Simulation summary

Q: What does DFT (PBEsol) give for InPdTa in Cmcm, no. 63?
A: The isotropic aggregate V$_{P}$ is 4.304 km/s, the S-wave velocity of the polycrystalline material is 2.013 km/s and the Debye temperature derived from elastic moduli is 260.8 K.

Task: estimate the DFT (PBEsol) result for Cu₄Ge₂SeSTe₄ in Cm, monoclinic.
Answer: isotropic aggregate V$_{P}$ 3.986 km/s, S-wave velocity of the polycrystalline material 1.992 km/s and Debye temperature derived from elastic moduli 231.3 K